Computed values

Task: estimate the GGA-PBE result for Dy4Ni4Ge5As2 (I4/mmm, No. 139).
Answer: volume 17.4 Å³ per atom

Task: estimate the GGA-PBE result for GeSiO4 (Cmmm) (remark: without LO-TO splitting).
Answer: highest zone-center phonon frequency 853 cm⁻¹

Q: What does PET-MAD-S 1.6 (machine-learned potential) give for La2Pd3IrPb4 (P4mm) (remark: without LO-TO splitting)?
A: The highest zone-center phonon frequency is 177 cm⁻¹.

Q: What does PET-OMAD-S (machine-learned potential) give for HfTiO4 (Pmn21) (+1.5% biaxial strain in the (001) plane)?
A: The energy relative to the unstrained cell is 2.712 meV/atom and the mean in-plane stress, positive in tension is 1.581 GPa.

Q: What does PET-MAD-S 1.6 (machine-learned potential) give for Ag2CdSiSe4 (I-4)?
A: The bulk modulus is 51 GPa.

Q: What does SevenNet-0+D3(BJ) (machine-learned potential) give for GeSnO4 (Cmmm)?
A: The lowest optical phonon at the zone centre (negative if imaginary) is 119.9 cm⁻¹.

Q: What does r2SCAN+SOC give for InBNSb (P3m1) (+2.4% biaxial strain in the (0001) plane, other dimensions held)?
A: The density of states within about 0.2 eV of the Fermi level is 0.120 states/eV per atom.

Task: estimate the GGA-PBEsol result for Te2Ta2O9 (Fdd2) (remark: doubtful).
Answer: hole mass (harmonic mean over directions) 1.419 m_e

Task: estimate the AM05 result for Li2CuGe (F-43m, No. 216) (at the lattice parameters of Li2AuGe).
Answer: density of states within about 0.2 eV of the Fermi level 0.288 states/eV per atom and mean Fermi velocity 8.759 10⁵ m/s

Task: estimate the GGA-PBE result for L11 CoPt (-4.5% uniaxial deformation along [0001], cell otherwise fixed).
Answer: computed band gap 0.00 eV
As measured, unstrained CoPt (P4/mmm) has a band gap of 0 eV (metallic, no gap).

Q: What does PBE+D3 give for SnGe3Si2N8 (Pm, No. 6) ([001], [010] shear strain component = +3%)?
A: The mean electron effective mass is 0.29 electron masses.

Task: estimate the PET-MAD-S 1.6 (machine-learned potential) result for Ta8C5 (R-3m, No. 166).
Answer: elastic constant C44 118.2 GPa, Poisson's ratio (Hill average) 0.275, longitudinal speed of sound in a polycrystal 5.293 km/s, transverse speed of sound in a polycrystal 2.950 km/s and elastic Debye temperature 414.8 K